DFT results

Sr3La3ScSe8 [No. 166], neutral Se monovacancy (V_{Se}) (5-fold site), supercell of 30 atoms
functional: DFT (r2SCAN)
electronic density of states near the Fermi level (within about 0.4 eV): 0.457 states/eV per atom

LuAuSi [No. 187], Ga atom occupying a Si lattice site (Ga_{Si}), 1 out of 8
functional: r2SCAN+SOC
electronic density of states near the Fermi level (within about 0.4 eV): 0.164 states/eV per atom

Y7RuI12 [R-3], Zr substituting for Y (6-fold site), 1 in 14
functional: DFT (r2SCAN)
remark: doubtful
spin polarization near the Fermi level: -9.57 %
M_tot per cell: 6.351 μB

ScNi2Ga [No. 225], neutral Ni monovacancy (V_{Ni}), 32-site supercell, all Δμ = 0 relative to the elemental phases
functional: DFT (r2SCAN)
defect formation enthalpy ΔHf: 0.36 eV

Mg2Si [Fm-3m], Zr substituting for Mg, 1 in 32
functional: DFT (r2SCAN)
substitution energy E_sub: 0.48 eV

Sr2Ni4Ga3Sn [C222], Zn substituting for Ni (site 2 of 3), 1 in 12
functional: PET-OMat-S (machine-learned potential)
substitution energy E_sub: 0.18 eV

Al6P3AsSb2 [No. 156], Si atom occupying an Al lattice site (Si_{Al}) (site 4 of 6), 1 out of 18
functional: DFT-PBEsol
remark: doubtful
substitution energy E_sub: 1.09 eV

Ta6CrRu [I4/mmm], (100) surface, 6.7 Å film
functional: DFT (r2SCAN)
electronic density of states near the Fermi level (within about 0.2 eV): 1.190 states/eV per atom